* amorphous In-Ga-Zn oxide (In:Ga:Zn = 2:1:2), O atom (bonded to 1 In and 2 Zn; 1.64 Å from the defect) at interstitial H (charge +1; as a hydroxyl; nearest metals Zn at 2.5 Å, In at 2.6 Å, In at 2.7 Å, Zn at 2.9 Å and In at 3.1 Å): HSE06 on r2SCAN geometries (remark: such values missed their lab check; a learned potential made the glass) quadrupole coupling C_Q of ¹⁷O -3.11 MHz
* a-In–Ga–Zn–O with cation ratio In:Ga:Zn = 3:2:1, O atom (bonded to 3 In and 1 Zn; 3.38 Å from the defect) at an O vacancy (charge 0; the missing O was bonded to 1 In, 1 Ga and 2 Zn; nearest metals In at 1.7 Å, Zn at 1.9 Å, Zn at 2.2 Å, Ga at 2.6 Å and In at 3.6 Å): r2SCAN (remark: such values missed their lab check; a learned potential made the glass; includes a lasting rearrangement of the glass) quadrupole coupling C_Q of ¹⁷O -2.72 MHz, field-gradient asymmetry η 0.73
* amorphous In-Ga-Zn oxide (In:Ga:Zn = 2:3:1), O atom (bonded to 1 In, 2 Ga and 1 Zn; 3.40 Å from the defect) at interstitial H (charge +1; as a hydroxyl; nearest metals Ga at 2.6 Å, Ga at 2.6 Å, In at 2.7 Å, Zn at 2.8 Å and Ga at 2.8 Å): HSE06 on r2SCAN geometries (remark: such values missed their lab check; a learned potential made the glass; includes a lasting rearrangement of the glass) quadrupole coupling C_Q of ¹⁷O 2.30 MHz
* amorphous GaZnO_x (Ga/Zn = 1/1), O atom (bonded to 2 Ga and 1 Zn at 1.83 to 1.90 Å) (the lower in coupling of 2 such), defect-free quenched configuration #8: r2SCAN (remark: such values missed their lab check; a learned potential made the glass; the sign means little, as η is near 1) quadrupole coupling C_Q of ¹⁷O -3.48 MHz, field-gradient asymmetry η 0.97
* amorphous GaZnO_x (Ga/Zn = 5/1), O atom (bonded to 3 Ga; 3.83 Å from the defect) at an O vacancy with two H 2.7 and 4.2 Å away (charge +2; as one H on metal and a hydroxyl; the missing O was bonded to 3 Ga; the metals nearest to the vacant site are Ga at 2.0 Å, Ga at 2.1 Å, Ga at 2.4 Å, Ga at 2.8 Å and Ga at 3.4 Å): LAK on r2SCAN geometries (remark: such values missed their lab check; a learned potential made the glass) quadrupole coupling C_Q of ¹⁷O 5.38 MHz
* amorphous In-Ga-Zn oxide (In:Ga:Zn = 3:1:1), O atom (bonded to 2 In and 1 Zn; 3.44 Å from the defect) at interstitial H (charge +1; as a hydroxyl; nearest metals Ga at 2.4 Å, In at 2.6 Å, In at 2.7 Å, Zn at 2.8 Å and In at 3.0 Å): r2SCAN (remark: such values missed their lab check; a learned potential made the glass) quadrupole coupling C_Q of ¹⁷O 5.51 MHz, field-gradient asymmetry η 0.50
* amorphous GaZnO_x (Ga/Zn = 1/5), O atom (bonded to 1 Ga and 2 Zn; 2.91 Å from the defect) at an O vacancy holding one H (charge +1; as H on metal; the missing O was bonded to 1 Ga and 2 Zn; nearest metals Ga at 1.8 Å, Zn at 1.9 Å, Zn at 2.4 Å, Zn at 3.3 Å and Zn at 3.6 Å): r2SCAN (remark: such values missed their lab check; a learned potential made the glass) quadrupole coupling C_Q of ¹⁷O 4.87 MHz, field-gradient asymmetry η 0.42
* a-In–Ga–Zn–O with cation ratio In:Ga:Zn = 1:4:1, O atom (bonded to 3 Ga; to 3 Ga and 1 Zn without the defect; 3.07 Å from the defect) at an O vacancy (charge +2; the missing O was bonded to 1 In, 1 Ga and 1 Zn; nearest metals Ga at 2.0 Å, Zn at 2.3 Å, In at 2.8 Å, Ga at 3.1 Å and Zn at 3.1 Å): HSE06 on r2SCAN geometries (remark: such values missed their lab check; a learned potential made the glass; includes a lasting rearrangement of the glass) quadrupole coupling C_Q of ¹⁷O 5.98 MHz
* a-InGaZnO4 (cooling rate 270 K/ps), O atom (bonded to 2 In, 1 Ga and 1 Zn; 3.29 Å from the defect) at an O vacancy with one H 2.3 Å away (charge -1; as H on metal; the missing O was bonded to 2 In and 2 Zn; the metals nearest to the vacant site are Zn at 1.6 Å, In at 1.8 Å, Zn at 1.9 Å, In at 2.3 Å and Ga at 3.4 Å): r2SCAN (remark: such values missed their lab check; a learned potential made the glass; it may ionize in a larger cell; metals trap two of the electrons, and in HSE06 such forms are almost never as stable as charge +1) quadrupole coupling C_Q of ¹⁷O -2.11 MHz, field-gradient asymmetry η 0.53
* amorphous InZnO_x (In/Zn = 1/2), O atom (bonded to 2 In and 2 Zn; to 1 In and 3 Zn without the defect; 3.59 Å from the defect) at interstitial H (charge -1; as a hydroxyl; nearest metals Zn at 2.5 Å, Zn at 2.6 Å, Zn at 2.7 Å, Zn at 2.8 Å and Zn at 2.9 Å): LAK on r2SCAN geometries (remark: such values missed their lab check; a learned potential made the glass; it may ionize in a larger cell; metals trap two of the electrons, and in HSE06 such forms are almost never as stable as charge +1; includes a lasting rearrangement of the glass) quadrupole coupling C_Q of ¹⁷O 1.33 MHz
* amorphous InGaO_x (In/Ga = 2/1), O atom (bonded to 3 In and 1 Ga at 1.85 to 2.39 Å), defect-free quenched configuration #7: r2SCAN (remark: such values missed their lab check; a learned potential made the glass) quadrupole coupling C_Q of ¹⁷O 2.38 MHz, field-gradient asymmetry η 0.52
* amorphous GaZnO_x (Ga/Zn = 2/1), O atom (bonded to 3 Ga; 3.38 Å from the defect) at an O vacancy holding one H (charge +1; as H on metal; the missing O was bonded to 2 Ga and 1 Zn; nearest metals Ga at 1.7 Å, Zn at 1.8 Å, Ga at 3.0 Å, Zn at 3.3 Å and Ga at 3.5 Å): r2SCAN (remark: such values missed their lab check; a learned potential made the glass) quadrupole coupling C_Q of ¹⁷O 5.97 MHz, field-gradient asymmetry η 0.45
* amorphous In-Ga oxide (In:Ga = 3:1), O atom (bonded to 2 In and 1 Ga; 3.03 Å from the defect) at interstitial H (charge -1; as H on metal; nearest metals Ga at 1.7 Å, In at 2.3 Å, Ga at 2.9 Å, Ga at 3.2 Å and In at 3.3 Å): r2SCAN (remark: such values missed their lab check; a learned potential made the glass; usually not the lowest form at this charge) quadrupole coupling C_Q of ¹⁷O 3.21 MHz, field-gradient asymmetry η 0.61
* amorphous In-Ga-Zn oxide (In:Ga:Zn = 5:1:6), O atom (bonded to 1 Ga and 3 Zn; 3.88 Å from the defect) at interstitial H (charge -1; as H on metal; nearest metals Zn at 1.6 Å, Zn at 1.9 Å, In at 2.0 Å, Zn at 2.2 Å and In at 3.4 Å): LAK on r2SCAN geometries (remark: such values missed their lab check; a learned potential made the glass; usually not the lowest form at this charge) quadrupole coupling C_Q of ¹⁷O -3.68 MHz
* amorphous InZnO_x (In/Zn = 1/5), O atom (bonded to 4 Zn; 3.05 Å from the defect) at interstitial H (charge -1; as a hydroxyl; nearest metals Zn at 2.5 Å, Zn at 2.6 Å, Zn at 2.6 Å, Zn at 2.7 Å and In at 2.7 Å): HSE06 on r2SCAN geometries (remark: such values missed their lab check; a learned potential made the glass; it may ionize in a larger cell; metals trap two of the electrons, and in HSE06 such forms are almost never as stable as charge +1; includes a lasting rearrangement of the glass) quadrupole coupling C_Q of ¹⁷O 1.39 MHz
* amorphous In-Ga oxide (In:Ga = 1:5), O atom (bonded to 1 In and 2 Ga; 2.75 Å from the defect) at interstitial H (charge -1; as a hydroxyl; nearest metals Ga at 2.6 Å, Ga at 2.7 Å, Ga at 2.8 Å, Ga at 2.9 Å and Ga at 3.0 Å): LAK on r2SCAN geometries (remark: such values missed their lab check; a learned potential made the glass; metals trap two of the electrons, and in HSE06 such forms are almost never as stable as charge +1; includes a lasting rearrangement of the glass) quadrupole coupling C_Q of ¹⁷O 5.72 MHz
* amorphous In-Ga-Zn oxide (In:Ga:Zn = 1:3:6), O atom (bonded to 1 Ga and 2 Zn; 2.68 Å from the defect) at an O vacancy holding one H (charge -1; as H on metal; the missing O was bonded to 4 Zn; nearest metals Zn at 1.6 Å, Zn at 1.8 Å, Zn at 1.8 Å, Zn at 2.3 Å and Zn at 3.1 Å): LAK on r2SCAN geometries (remark: such values missed their lab check; a learned potential made the glass; metals trap two of the electrons, and in HSE06 such forms are almost never as stable as charge +1) quadrupole coupling C_Q of ¹⁷O 3.32 MHz
* amorphous InZnO_x (In/Zn = 2/1), O atom (bonded to 1 In and 3 Zn; 3.86 Å from the defect) at interstitial H (charge -1; as a hydroxyl; nearest metals In at 2.4 Å, In at 2.5 Å, Zn at 2.6 Å, In at 2.7 Å and In at 2.8 Å): LAK on r2SCAN geometries (remark: such values missed their lab check; a learned potential made the glass; it may ionize in a larger cell; metals trap two of the electrons, and in HSE06 such forms are almost never as stable as charge +1; includes a lasting rearrangement of the glass) quadrupole coupling C_Q of ¹⁷O 2.32 MHz
* amorphous In-Ga-Zn oxide (In:Ga:Zn = 1:3:2), O atom (bonded to 2 In, 1 Ga and 1 Zn; 3.53 Å from the defect) at an O vacancy (charge +2; the missing O was bonded to 2 In and 1 Ga; nearest metals In at 2.2 Å, Ga at 2.8 Å, In at 3.0 Å, Zn at 3.2 Å and Ga at 3.3 Å): HSE06 on r2SCAN geometries (remark: such values missed their lab check; a learned potential made the glass) quadrupole coupling C_Q of ¹⁷O -3.43 MHz
* a-In–Ga–Zn–O with cation ratio In:Ga:Zn = 10:1:1, O atom (bonded to 2 In and 1 Ga at 1.86 to 2.10 Å), defect-free quenched configuration #7: r2SCAN (remark: such values missed their lab check; a learned potential made the glass) quadrupole coupling C_Q of ¹⁷O 5.40 MHz, field-gradient asymmetry η 0.61
* In2O3 with an amorphous structure, O atom (neighbours In at 2.09 Å (which has 6 O), In at 2.09 Å (6 O), In at 2.11 Å (5 O); 3.87 Å from the defect) at an O vacancy holding one H (charge -1; as H on metal; the missing O was bonded to 3 In; nearest metals In at 1.7 Å, In at 1.9 Å, In at 2.2 Å, In at 3.3 Å and In at 3.7 Å): r2SCAN (remark: such values missed their lab check; a learned potential made the glass; the structure isn't a minimum in HSE06; it may ionize in a larger cell; metals trap two of the electrons, and in HSE06 such forms are almost never as stable as charge +1; the sign means little, as η is near 1) quadrupole coupling C_Q of ¹⁷O -1.58 MHz, field-gradient asymmetry η 0.98
* amorphous InGaO_x (In/Ga = 1/1), O atom (bonded to 1 In and 2 Ga; 1.92 Å from the defect) at an O vacancy holding two H (charge +2; as one H on metal and a hydroxyl; the missing O was bonded to 2 In and 2 Ga; nearest metals Ga at 2.0 Å, In at 2.3 Å, Ga at 2.3 Å, In at 3.0 Å and In at 3.3 Å): LAK on r2SCAN geometries (remark: such values missed their lab check; a learned potential made the glass) quadrupole coupling C_Q of ¹⁷O 3.64 MHz
* Ga2O3 with an amorphous structure, O atom (bonded to 3 Ga; 3.12 Å from the defect) at an O vacancy (charge +2; the missing O was bonded to 3 Ga; nearest metals Ga at 2.1 Å, Ga at 2.2 Å, Ga at 3.0 Å, Ga at 3.1 Å and Ga at 3.3 Å): r2SCAN (remark: such values missed their lab check; a learned potential made the glass; the sign means little, as η is near 1) quadrupole coupling C_Q of ¹⁷O 4.69 MHz, field-gradient asymmetry η 1
* amorphous In-Ga-Zn oxide (In:Ga:Zn = 2:1:3), O atom (bonded to 2 In, 1 Ga and 1 Zn; to 1 In, 1 Ga and 1 Zn without the defect; 2.90 Å from the defect) at interstitial H (charge -1; as H on metal; nearest metals Ga at 1.6 Å, Zn at 1.9 Å, Zn at 3.1 Å, In at 3.2 Å and In at 3.3 Å): LAK on r2SCAN geometries (remark: such values missed their lab check; a learned potential made the glass; usually not the lowest form at this charge; includes a lasting rearrangement of the glass) quadrupole coupling C_Q of ¹⁷O 1.93 MHz